First-principles data

1. [Co(CH2N5)2(H2O)4] in water, octahedral, quartet, ligand bound by 2 ring N; ligand, in any protonation state: 5-aminotetrazolate: B3LYP-D4/C-PCM with 12 explicit outer waters ⟨r(Co–N_ring)⟩ 2.119 Å, average Co–Ow bond distance 2.178 Å, number of hydrogen bonds accepted from the solute by outer-shell water molecules 7, number of hydrogen bonds accepted from outer-sphere water molecules 8